First-principles data

Formula; Space group; Theory; Remark; Volume [Å³/atom]
tetragonal SnFeCa; P4/nmm; DFT (LDA); doubtful: it relaxed to a cell whose proportions differ from the given one's by over 8%; 20.7